{"compound": "InGaZnO4 with an amorphous structure", "system": "O atom (bonded to 2 In and 2 Zn; 2.55 Å from the defect) at an O vacancy (charge +2; the missing O was bonded to 3 In and 1 Zn; nearest metals In at 2.2 Å, Zn at 2.3 Å, In at 2.4 Å, In at 2.6 Å and Ga at 3.1 Å)", "method": "r²SCAN", "remark": "not checked against measurements; a learned potential made the glass; without the cell's charged background, about 0.2 eV higher per unit of positive charge; with the core hole its sign may differ", "O 1s XPS binding energy shift (initial-state approximation) referenced to the mean of all O sites in the defect-free film [eV]": -0.01, "initial-state oxygen 1s core-electron binding energy minus that of the same atom without the defect [eV]": 0.55}